Computed values

When a platinum-for-beryllium substitution in wurtzite beryllium oxide in P6$_3$mc (substituted fraction x = 1/18) is calculated with HSE (remark: doubtful: two programs disagree under PBEsol), the highest spin magnetic moment among all atomic sites is 1.313 μB.
When a two-dimensional (2D) nanosheet of lutetium oxybromide (LuOBr) is calculated with HSE, the E$_{vac}$ − E$_{VBM}$ is 7.94 eV.
We ran GGA-PBEsol on Ge substituting for Ru in RuAl6 in Cmcm (1 in 4) and found that its average DOS within approximately ±0.4 eV of the Fermi level is 0.377 states/eV per atom.
When orthorhombic TaNbW$_6$ in Imm2 is calculated with OFR2, the average DOS within approximately ±0.2 eV of the Fermi level is 0.358 states/eV per atom.
We ran HISS on the (001) facet of orthorhombic NaCuZrTe$_3$ in Pnma (5.4 Å thin film) and found that its E$_{vac}$ − E$_{VBM}$ is 5.41 eV.
We ran N12 on a neutral lanthanum interstitial in orthorhombic LaY$_3$As$_4$ in Cmmm (32-atom host supercell) and found that its average DOS within approximately ±0.4 eV of the Fermi level is 0.259 states/eV per atom.
When the (110) surface of MgSO4 in I41/amd (4.7 Å film) is calculated with GGA-PBEsol, the specific surface energy is 0.41 J m-2.
When tetragonal Ti$_2$SiSb$_3$ in P-4m2 is calculated with HSE, the average DOS within approximately ±0.4 eV of the Fermi level is 0.313 states/eV per atom.
We ran TPSS on Mo3TeSSe4 in Cm and found that its calculated E$_g$ is 0.85 eV.
We ran TM on a tungsten-for-hafnium substitution in hexagonal HfCo$_2$Ga in P6$_3$/mmc (doped with 25% tungsten) and found that its average DOS within approximately ±0.4 eV of the Fermi level is 1.044 states/eV per atom.
When a neutral Sc vacancy in ScZn2BiO6 in R3 (40-atom cell, from the pure elements) is calculated with vdW-DF-C09 (remark: doubtful: it includes the strain energy of another functional's geometry), the defect formation energy is 13.98 eV.
When a neutral O vacancy (next to 1 V) in VNbW2O10 in P4mm (28-atom cell, from the pure elements) is calculated with r²SCAN, the defect formation energy is 3.16 eV.
When the (110) facet of tetragonal Sc$_3$HfCu$_2$ in P4mm (4.5 Å thin film) is calculated with HSE, the average DOS within approximately ±0.2 eV of the Fermi level is 0.498 states/eV per atom, the spin polarisation near the Fermi level is 23.41 % and the highest spin magnetic moment among all atomic sites is 0.134 μB.
When a neutral carbon antisite on the nitrogen site in cubic Ti$_4$C$_3$N in Pm-3m (32-atom host supercell) is calculated with r²SCAN, the average DOS within approximately ±0.4 eV of the Fermi level is 0.211 states/eV per atom.
When the (110) facet of tetragonal Sc$_5$Co$_4$Cu in P4/mmm (4.3 Å thin film) is calculated with r2SCAN+rVV10, the electron work function is 3.33 eV.
We ran HSE on a neutral Mg interstitial in MgYZn4 in P6/mmm (36-atom cell) and found that its average DOS within approximately ±0.4 eV of the Fermi level is 0.390 states/eV per atom.
When a phosphorus-for-tellurium substitution in cubic MoCu$_3$Te$_4$ in P-43m (substituted fraction x = 1/16) is calculated with r²SCAN, the lattice parameter along the a axis is 5.867 Å, the ⟨d$_{NN}$⟩ (dopant site, 4-fold coordination) is 2.286 Å and the volumetric strain based on volume per atom is -1.311 %.
When a neutral gold antisite on the magnesium site in hexagonal BaMgAu in P-6m2 (24-atom host supercell) is calculated with GGA-PBEsol, the average DOS within approximately ±0.4 eV of the Fermi level is 0.684 states/eV per atom.
When Zr2IBr5 in Amm2 is calculated with HSE06+D3(BJ), the calculated maximum bandgap in the neighbourhood of the Fermi energy is 1.143 eV and the calculated energy gap between occupied and unoccupied states is 0.840 eV.
We ran GGA-PBEsol on the (001) facet of monoclinic Sr$_5$Ga$_2$ in C2/c (8.1 Å thin film) and found that its average DOS within approximately ±0.2 eV of the Fermi level is 1.218 states/eV per atom.
When Mg substituting for Sc in ScIr3B2 in P6/mmm (16.7% Mg) is calculated with r2SCAN-L (remark: doubtful: the cell's symmetry or starting geometry may have kept it from a lower structure), the average DOS within approximately ±0.4 eV of the Fermi level is 0.307 states/eV per atom.
We ran r2SCAN+rVV10 on the (10-10) facet of trigonal CoAg in P-3m1 (9.3 Å thin film) and found that its electron work function is 4.69 eV.
When tetragonal LaPd$_2$GaGe in P4/nmm is calculated with PET-OMat-S (machine-learned potential), the volume per atom is 19.8 Å³/atom.
We ran GGA-PBEsol on a neutral missing scandium atom (12-fold site) in trigonal Sc$_6$RuP$_2$ in P31m (27-atom host supercell) and found that its average DOS within approximately ±0.4 eV of the Fermi level is 0.945 states/eV per atom.
We ran HSE12 on the (110) surface of CoSn4 in I41/acd (8.7 Å film) and found that its electron work function is 4.27 eV.
When the (100) surface of Ti3TaW4 in Cmm2 (4.7 Å film) is calculated with GGA-PBEsol, the specific surface energy is 2.98 J m-2.
When a magnesium-for-silver substitution in cubic ScAgZn$_2$ in F-43m (substituted fraction x = 1/8) is calculated with HSE, the ΔE$_{sub}$ is 0.36 eV.
When the (11-20) surface of CsCoF3 in P63/mmc (12.5 Å film) is calculated with r2SCAN+rVV10, the E$_{vac}$ − E$_{VBM}$ is 4.06 eV.
We ran r²SCAN on a (001)-oriented slab of CaCo$_4$Sn$_6$ (approximately 9 Å thick, indexed in the unit cell of the ordered structure) and found that its electron work function is 4.68 eV.
We ran WC on a (001)-oriented slab of Fe$_3$Co$_4$ (approx. thickness: 10 Å, orientation: {100} (parent cubic basis), substitution: Pd for outermost Co) and found that its net spin moment is 1.82 μB per atom.
When a neutral missing cadmium atom in stannite copper cadmium germanium sulfide (32-atom supercell, elemental reference states) is calculated with PET-MAD-S 1.6 (machine-learned potential), the defect formation energy is 2.08 eV.
When the (100) facet of tetragonal Ag$_2$TeI$_4$ in I4/m (4.0 Å thin film) is calculated with GGA-PBEsol, the specific surface energy is 0.23 J m-2.